DFT results

Cr3Si-type Mo3Si was studied in DFT (PBEsol), where its density of states within about 0.4 eV of the Fermi level equals 0.441 states/eV per atom.
Within revPBE, hexagonal Co1 Fe2 Mn1 [P-6m2] (remark: doubtful) is found to have a density of states within about 0.4 eV of the Fermi level of 1.226 states/eV per atom, a spin polarisation near the Fermi level of -12.02 % and a largest spin moment on one atom of 1.546 μB.
Within SCAN, trigonal Al1 As1 Ga1 N1 [P3m1] is found to have a density of states within about 0.4 eV of the Fermi level of 0.123 states/eV per atom.
Within rev-vdW-DF2, trigonal Nb1 S3 Te1 W1 [P3m1] ((2+2) SL) (remark: doubtful) is found to have a density of states within about 0.4 eV of the Fermi level of 0.454 states/eV per atom.
Within DFT (PBEsol), orthorhombic B1 Ni1 [Pnma] is found to have a density of states within about 0.4 eV of the Fermi level of 0.407 states/eV per atom.
ZrClF [P63/mmc] was studied in DFT (PBE), where its density of states within about 0.4 eV of the Fermi level equals 0.890 states/eV per atom.
hexagonal C6 Nb5 Ta1 [P-62m] was studied in rSCAN, where its density of states within about 0.4 eV of the Fermi level equals 0.417 states/eV per atom.
4H-Ag [P63/mmc] was studied in DFT (PBE), where its density of states within about 0.4 eV of the Fermi level equals 0.278 states/eV per atom.